According to r2SCAN+rVV10, KBaInBr6 (P-31c) has an energy above hull (E_hull) of 65 meV per atom, a cohesive energy per atom of 3.31 eV atom⁻¹ and a density of 3.85 g cm⁻³.
At the r²SCAN level, IrPtZnGa (Pmmm) shows a bulk modulus of 220 GPa.
At the r²SCAN level, Ca3SiP4 (Pnma) shows an avg. Bader charge (Ca) of 1.44 e, an avg. Bader charge (Si) of 1.90 e and an avg. Bader charge (P) of -1.56 e.
At the r²SCAN level, TiMoZn₄ (F4̄3m, No. 216) shows a Drude plasma energy ħΩ_p of 2.61 eV, a √⟨v_F²⟩ of 2.97 ×10⁵ m/s and a ρλ of 22.2 ×10⁻¹⁶ Ω m².
At the r²SCAN level, SrCuSi₂ (Pnma, No. 62) shows an ε_2^inter(0.5 eV) of 28, an ε_2^inter(0.75 eV) of 25, an ε_2^inter(1 eV) of 18, an ε_2^inter(1.25 eV) of 13, an ε_2^inter(1.5 eV) of 15 and an ε_2^inter(2 eV) of 14.
According to r2SCAN+rVV10, La₆PtBr₁₀ (P1̄, No. 2) has a mean atomic volume of 33.0 Å3/atom.
At the r²SCAN level, Ba2Ag3AuZn4 (P-4m2) shows a mean atomic volume of 23.1 Å3/atom.
According to r2SCAN+U, Li₂Fe₃SbO₈ (P6₃mc, No. 186) has an in-plane electron effective mass m*_ab of 2.6 m₀.
According to r²SCAN, Zr₆CON (P4₂nm, No. 102) has a L* of 71, an a* of 1, a CIELAB b* of 1 and a C* of 1.
At the r²SCAN level, phenakite-type LiZnPO₄ shows a Zn 3d orbital occupancy per atom of 9.9, a DOS-weighted average of E − E_VBM over occupied Zn 3d states of -3.84 eV, a P 3p orbital occupancy per atom of 1.0, a DOS-weighted average of E − E_VBM over occupied P 3p states of -5.03 eV, an O 2p orbital occupancy per atom of 5.2 and a DOS-weighted average of E − E_VBM over occupied O 2p states of -2.76 eV.
According to r²SCAN, Rb₃MgCd₂F₉ (P3̄m1, No. 164) has a formation energy of -3.00 eV atom⁻¹.
According to r2SCAN+rVV10, C8H8BrClO (P21/c) has a V_zz at the O nucleus of 17.1 ×10²¹ V/m², an EFG asymmetry parameter η at the O site of 0.79, a magnitude of C_Q(O) of 10.6 MHz, a maximum oxygen nuclear quadrupole resonance (NQR) frequency of 2.90 MHz, a V_zz at the Br nucleus of 70.6 ×10²¹ V/m² and an EFG asymmetry parameter η at the Br site of 0.05.
According to r²SCAN, Y₂Pd₂In (C2/c, No. 15) has a density of states at the Fermi energy of 0.55 per eV per atom.
At the r²SCAN level, EuZnAsH (P3m1, No. 156) shows a site-projected magnetic moment of Eu of 6.67 μ_B and a site-projected magnetic moment of As of -0.03 μ_B.
At the r2SCAN+U level, AgFeF₅ (C2/c, No. 15) shows a valence band effective density of states N_v at 300 K of 6.8e+19 cm⁻³, an energy separation to the next valence band of the same spin of 0.31 eV and an absolute energy difference between the majority- and minority-spin VBMs of 0.19 eV.
At the r²SCAN level, Zr₃Be₂B₄ (C2/m, No. 12) shows a V_zz at the Be nucleus of 0.20 ×10²¹ V/m², an EFG asymmetry parameter η at the Be site of 0.56, a magnitude of C_Q(Be) of 0.262 MHz and a maximum beryllium nuclear quadrupole resonance (NQR) frequency of 0.138 MHz.
At the r2SCAN+rVV10 level, CaAgHgBr5 (C2/c) shows a V_zz at the Ag nucleus of 12.2 ×10²¹ V/m², an EFG asymmetry parameter η at the Ag site of 0.59, a V_zz at the Ca nucleus of -0.71 ×10²¹ V/m², an EFG asymmetry parameter η at the Ca site of 0.71, a magnitude of C_Q(Ca) of 0.699 MHz and a maximum calcium nuclear quadrupole resonance (NQR) frequency of 0.142 MHz.
At the HSE06 level, BiPd₂Se₃ (P3̄m1, No. 164) shows a computed bandgap of 0.00 eV.
At the r2SCAN+U level, V9O17 (P-1) shows an average Bader volume of V of 7.1 Å³ and an average Bader volume of O of 11.6 Å³.
At the r²SCAN level, Cr₃Pt₅ (Cmmm, No. 65) shows an avg. Bader charge (Cr) of 1.05 e and an avg. Bader charge (Pt) of -0.63 e.
At the r²SCAN level, Ba₂RhPd₃Sn₄ (P4̄m2, No. 115) shows a shortest Pd–Sn bond length of 2.67 Å, a shortest Rh–Sn bond length of 2.67 Å and a shortest Ba–Rh bond length of 3.57 Å.
According to r²SCAN, LuRhF₇ (P2₁, No. 4) has an energy above hull (E_hull) of 0.0 meV per atom, a cohesive energy per atom of 4.65 eV atom⁻¹ and a density of 5.58 g cm⁻³.
At the r²SCAN level, YAg₂Sn (Pmmn, No. 59) shows a L* of 78, an a* of 1, a CIELAB b* of 3 and a C* of 3.
According to r²SCAN, Zn₂Ga₅Al₂ (Ima2, No. 46) has a volume-normalized absorption cross section of a small nanosphere in water (400–700 nm) of 4.6 μm²/μm³ and a volume-normalized absorption cross section of a small nanosphere in water (700–1350 nm) of 1.5 μm²/μm³.